Task: estimate the r²SCAN result for interstitial Pt in Pt3Ge2 (Pnma).
Answer: E_bind (single Pt interstitial) -0.70 eV, volume change on inserting one Pt atom 23.5 Å3 and change in total magnetic moment of the cell on adding one Pt atom 0.00 μB